HSE06 ΔSCF on r2SCAN geometries run on In-Zn-O in the amorphous phase (In:Zn at. ratio 1:5), O atom (of a hydroxyl; neighbours Zn at 1.93 Å (which has 4 O), Zn at 1.93 Å (4 O); H at 1.022 Å; 1.02 Å from the defect) at interstitial H (charge -1; as a hydroxyl; nearest metals Zn at 2.4 Å, Zn at 2.6 Å, Zn at 2.7 Å, Zn at 2.9 Å and Zn at 3.0 Å) (remark: a learned potential made the glass; it may ionize in a larger cell; metals trap two of the electrons, and in HSE06 such forms are almost never as stable as charge +1; without the cell's charged background, about 0.2 eV higher per unit of positive charge) finished: core-level O 1s binding-energy shift (relative to its element's mean in the defect-free film) = 0.32 eV
r²SCAN run on complex of one oxygen vacancy and 2 hydrogen atoms near the m-HfO2(001)/a-SiO2 interface, at a depth of 6.2 Å in amorphous SiO2 from interface 1 (remark: one site in one model; a metastable level in HSE06; the passivant doesn't stay bonded at the defect; includes a wider rearrangement of the stack; an unsure charge correction; its depth differs with its charge; the same calculation in HSE06 missed its lab check) finished: transition level above valence band of monoclinic HfO2 (+4/+2) = 3.12 eV
r²SCAN run on an As vacancy with added O near the interface of Al2O3 on As-terminated GaAs(001), 0.7 Å into the GaAs from interface 1, the upper As-terminated (001) face of GaAs against Al2O3 (remark: one site in one model; the defect moves or rebonds away from this site; includes a wider rearrangement of the stack; not checked against measurements) finished: binding energy (positive if bound) relative to a free O atom (charge +1 before and after) = 8.53 eV, binding energy (positive if bound) relative to a free O atom (charge 0 before and after) = 7.78 eV, binding energy (positive if bound) relative to a free O atom (Fermi level at the VBM of GaAs) = 8.31 eV
LAK ΔSCF on r2SCAN geometries run on Ga-Zn-O in the amorphous phase (Ga:Zn at. ratio 1:2), O atom (neighbours Ga at 1.83 Å (which has 4 O), Ga at 1.89 Å (3 O), Zn at 1.98 Å (4 O); 2.81 Å from the defect) at interstitial H (charge -1; as H on metal; nearest metals Ga at 1.6 Å, Zn at 2.9 Å, Zn at 3.1 Å, Ga at 3.2 Å and Zn at 3.4 Å) (remark: not checked against measurements; a learned potential made the glass; usually not the lowest form at this charge; without the cell's charged background, about 0.2 eV higher per unit of positive charge) finished: core-level O 1s binding-energy shift (relative to its element's mean in the defect-free film) = 0.10 eV
HSE06-D3(BJ)//r2SCAN+rVV10 run on diamond(111) otherwise covered with H, reaction BH2* → BH* + H* (decomposition of an adsorbed fragment; the group's H moves to a surface C atom that is two bonds from its site) at two neighbouring top atoms (C-BH2 and bare C), 0.88 nm² supercell (remark: not checked against measurements) finished: reaction energy = 0.06 eV
LAK on r2SCAN geometries run on amorphous InGaZnO_x (In/Ga/Zn molar ratio 1/3/6), O atom (bonded to 3 Ga and 1 Zn; 2.70 Å from the defect) at interstitial H (charge +1; as a hydroxyl; nearest metals Ga at 2.4 Å, Zn at 2.6 Å, Zn at 2.6 Å, Ga at 2.8 Å and Zn at 3.1 Å) (remark: such values missed their lab check; a learned potential made the glass) finished: quadrupole coupling C_Q of ¹⁷O = 2.88 MHz
HSE run on zinc-blende CdTe [F-43m], Cl on Te's site, in its lowest form at each charge (remark: energies and stresses disagree on it; not checked against measurements) finished: relaxation volume (charge +1, Fermi level at the valence band top) = 0.3 Å³, relaxation volume (charge +1, Fermi level at the conduction band bottom) = 14.1 Å³
LAK ΔSCF on r2SCAN geometries run on In-Ga-O in the amorphous phase (In:Ga at. ratio 2:1), In atom (neighbours O at 1.99, 2.06, 2.09, 2.22 and 2.52 Å; nearest metal Ga at 2.99 Å; 2.46 Å from the defect) at an O vacancy (charge +2; the missing O was bonded to 4 In; nearest metals In at 2.3 Å, In at 2.4 Å, In at 2.5 Å, In at 2.8 Å and In at 3.0 Å) (remark: not checked against measurements; a learned potential made the glass; without the cell's charged background, about 0.2 eV higher per unit of positive charge) finished: core-level In 3d binding-energy shift (relative to its element's mean in the defect-free film) = 0.53 eV
PBEsol ΔSCF on r2SCAN geometries run on rocksalt MgO, N-on-O substitution adjacent to a Ti-on-Mg substitution, charge +1, atom: Ti with 1 N at 1.82 Å and 5 O at 2.04 to 2.25 Å, part of the defect (remark: such values missed their lab check, which had only other elements) finished: core-level Ti 2p binding-energy shift (relative to Ti on Mg's site at charge +2) = -1.44 eV
optB88-vdW//rev-vdW-DF2 run on reaction Ru(EtCp)2(g) + AlH(CH3)2(g) → RuAl(s) + 14/3 CH3CCH(g) + 5/12 C2H4(g) + 7/6 CH4(g) (remark: this method missed its lab check, putting depositions too far uphill) finished: electronic reaction energy = 6.20 eV, reaction free energy with each gas at 1 bar (200 °C) = 2.45 eV, reaction free energy with each gas at 1 bar (300 °C) = 1.73 eV, reaction free energy with each gas at 1 bar (400 °C) = 1.02 eV
r²SCAN run on RuSi [Pm-3m], Mn migration by the vacancy mechanism, on Si's site, paired with a vacancy of Si, rich limits set by the pure elements or spontaneous vacancies, ignoring other compounds (remark: this method missed its lab check; may not be converged with the cell's size; diffusion in real samples may be far faster) finished: activation energy of diffusion with equilibrium vacancies (Ru-rich) = 3.32 eV, activation energy of diffusion with equilibrium vacancies (Si-rich) = 3.59 eV
optB86b-vdW on r2SCAN geometries run on hexagonal TaN [P-62m], Ca diffusion via vacancies, at a Ta lattice site with a paired Ta vacancy, rich limits bounded by the pure elements or by spontaneously forming vacancies, no competing compounds included (remark: the same calculation in r2SCAN missed its lab check; may not be converged with the cell's size; diffusion in real samples may be far faster) finished: activation energy of diffusion with equilibrium vacancies (Ta-rich) = 7.00 eV, activation energy of diffusion with equilibrium vacancies (N-rich) = 4.32 eV
HSE run on diamond-cubic Ge [Fd-3m], As–vacancy pair, at the measured lattice, charge 0, spin 1/2, about Cs symmetry, nucleus: Ge with 4 Ge at 2.44 to 2.49 Å, 5.85 Å from the atom with the most spin, mean of 2 alike (remark: probably depends on the cell's size; sensitive to the k-mesh; rough, as it's sensitive to the k-mesh; the isotropic part lacks core polarization) finished: isotropic ⁷³Ge hyperfine coupling a = -9.54 MHz, axial ⁷³Ge hyperfine coupling b (A∥ = a + 2b) = -2.23 MHz
PBEsol on HSE06 geometries run on monoclinic HfO2, In-on-Hf substitution adjacent to a Lu-on-Hf substitution, spin-1/2 center with charge -1 and roughly C1 symmetry (remark: this charge is never the stable one) finished: net spin on all the Hf atoms = -0.03 electrons, net spin on all the In atoms = 0.00 electrons, net spin on all the Lu atoms = 0.01 electrons, net spin on all the O atoms = 1.02 electrons
optB88-vdW//rev-vdW-DF2 run on the reaction Ir(MeCp)(cod)* + O* → Ir(cyclo[C(CH2)CHCHCHCH])(cod)* + OH* on Ir(111) precovered with 7.4 O per nm², 1.61 nm² cell, cod: 1,5-cyclooctadiene (remark: the same calculation in rev-vdW-DF2 missed its lab check on clean surfaces' barriers; the barrier may be too high, as the path starts above the reactants' lowest state; it binds differently on the clean surface; the clean surface's cell may differ in width) finished: energy of the transition state less that on the clean surface, both relative to the gas = 0.40 eV
r2SCAN+rVV10 run on acetic acid adsorbed on bare zinc-blende ZnS(110), adsorbed without dissociation, 0.82/nm² (remark: this method missed its lab check) finished: adsorption energy (negative if bound) = -1.09 eV
PBE0-D3(BJ)/SMD//B3LYP-D4 run on aqueous-phase, H3PO4-facilitated hydrolysis of the B-N linkage in the B(NH2)(OH)-NHB(NH2)2 cluster model of boron nitride, explicit solvation by 3 further H2O, 1 mol dm⁻³ etchant, by an associative mechanism (remark: this method missed its lab check; the change with temperature is unreliable; probably overstates the barrier, as another protonated group would leave first) finished: log10 of the Eyring rate per bond in s⁻¹ (80 °C, 1 mol/L of etchant) = 7.0, log10 of the Eyring rate per bond in s⁻¹ (160 °C, 1 mol/L of etchant) = 5.9
HSE06 on r2SCAN geometries run on lead-doped In2O3 (Ia-3) containing 9.5×10²⁰ cm⁻³ of substitutional Pb_In (3.12% of that sublattice), periodically repeated neutral dopants, site with 6 O neighbors and point symmetry 2, r2SCAN lattice constants of the pristine host, no SOC (remark: not checked against measurements; another form is close in energy, and other methods may prefer it; unreliable, as the coarse k-mesh may polarize the carriers falsely; its carriers are neither clearly free nor bound) finished: magnetic moment per dopant = 1 μB, magnetic moment on Pb = 0.27 μB, magnetic moment on Pb's neighbors = 0.42 μB
r2SCAN + T-matrix run on 4H-SiC, W-on-Si substitution, 4H polytype, quasicubic silicon site, +2 charge state (remark: not checked against measurements; the defect's scattering is probably a little low; a charged defect's resonance can depend on the cell's size) finished: lowest resonant phonon-scattering frequency (sharp or broad, from the scattering phase shifts) = 3.8 THz
GGA-PBEsol run on antipolar orthorhombic (Pbca) Hf0.5Zr0.5O2 doped with 6.25 cat.% Ca, charge-compensated by oxygen vacancies on 3.12% of the O sites, epitaxial constraint: polar phase (111), biaxial strain +2%, orientation of lowest energy for this phase, 1 SQS, Hf15Zr15Ca2O62 (remark: not checked against measurements) finished: energy relative to the polar Pca21 film = -7.0 meV per formula unit
RPBE//r2SCAN+rVV10 run on clean (111) surface of Pt, reaction RuCp2 → Ru(C5H5)* + C5H5* (dissociative adsorption), 1.07 nm² surface cell (remark: r2SCAN+rVV10 missed its lab check on barriers; a higher saddle may lie on the way; its electronic state is in doubt; the saddle covers only a later part of the step; the saddle covers only part of the step) finished: reverse barrier = 0.91 eV
r2SCAN+rVV10 run on bare (10-10)-oriented β-Si3N4 surface, F atom (bonded to H, and to Si of the surface) of intact adsorbed HF, surface concentration Γ = 0.76 nm⁻² (remark: at best metastable, as a reacted form is lower) finished: bond length F-H = 0.95 Å, bond length F-Si (to the surface) = 1.99 Å, height above the adsorbate-free surface's top heavy atom = 2.1 Å
r2SCAN+rVV10 run on scandium and hydrogen co-doped monoclinic Hf0.5Zr0.5O2 (P21/c) with cation-site and anion-site dopant fractions of 3.12% and 1.56% respectively, stress-free, Zr16Hf15ScO63H SQS supercell, one configuration finished: density = 7.779 g/cm³, effective polar phonon frequency = 354 cm-1
optB88-vdW//rev-vdW-DF2 run on MoP(PF3)2 adsorbed on Mo/N-terminated β-Mo2N(001) (remark: the same calculation in rev-vdW-DF2 missed its lab check) finished: formation energy (against Mo(s), HF(g), PH3(g) and H2(g)) = -6.93 eV
LDA run on vacancy-compensated Ge-doped ZnO in the layered hexagonal phase, kept flat, with 4.17% Ge and 4.17% vacancies per cation site, stress-free, Zn44Ge2O48 SQS supercell, one configuration (remark: not checked against measurements) finished: energy relative to the wurtzite phase = 90.0 meV per formula unit
rev-vdW-DF2 with HSE06 band edges run on tetragonal ordered Ga0.5Al0.5Sb [P-4m2], Ba-on-Ga substitution, ordered alloy, chemical potentials referenced to the elemental phases (remark: not converged with the cell's size; not checked against measurements) finished: formation energy with Fermi level in mid gap = 0.59 eV, most stable charge with Fermi level in mid gap = -1 e
r²SCAN run on Cu diffusion along the coincidence interface of Ru(0001) with Ti(0001), near-coincidence match 16:13, rotated through 13.9°, Ti layer strained in plane by 2.2% and 2.2% (remark: this method missed its lab check; an idealized interface; metastable, as the host can rebuild around the defect) finished: segregation energy from its most stable site in bulk Ru (negative if bound) = -0.61 eV
r²SCAN run on wurtzite AlN, Ga-on-Al substitution adjacent to a S-on-N substitution, ground-state configuration in each charge state (remark: not checked against measurements) finished: transition level above valence band (+1/0) = 4.50 eV, pressure coefficient of the transition level's height above the valence band (+1/0) = 16 meV/GPa, pressure coefficient of the transition level's depth below the conduction band (+1/0) = 26 meV/GPa
B2GP-PLYP-D3(BJ)//ωB97X-D3(BJ) run on gas-phase dissociative electron attachment e⁻ + ZrH(vinyl)3 → ZrH(vinyl)2⁻ (rearranged) + C2H3 (remark: not checked against measurements; a ground state's spin is unsure) finished: thermochemical threshold energy at 0 K = 2.83 eV
rev-vdW-DF2 run on CH3CHCC(ads) → CH3CCC(ads) + H(ads) on CoSi2(110) with mixed Co/Si termination finished: C-H distance in the transition state (breaking bond) = 1.74 Å, magnitude of the transition state's imaginary frequency (rigid slab) = 649 cm-1, net Bader charge on the adsorbate in the transition state = -2.21 e, zero-point correction to the forward barrier = -0.17 eV
r²SCAN run on H diffusion along the coincidence interface of Ru(0001) with N-terminated WC-type TaN(0001), 16:13 coincidence cell, rotation angle 13.9°, TaN strained by 2.2% and 2.2% (remark: this method missed its lab check; an idealized interface) finished: activation energy including any defect formation (along [2-1-10]) = 0.67 eV, activation energy including any defect formation (along [01-10]) = 0.67 eV, activation energy in the easiest direction minus the bulk's = 0.15 eV, activation energy in the easiest direction minus the bulk's, plus the segregation energy = 0.19 eV
r2SCAN + one-dimensional multiphonon theory with HSE06 coupling run on zincblende GaSb, Ni-on-Ga substitution, total magnetic moment 2 μB for q = -1 and 1 μB for q = -2 (remark: one charge would lose its carrier to a band; from an extrapolated curve; other routes probably dominate; such values missed their lab check badly, and real capture can be far faster) finished: direct multiphonon capture cross-section at 300 K (hole capture at charge -2) = 7.5e-22 cm²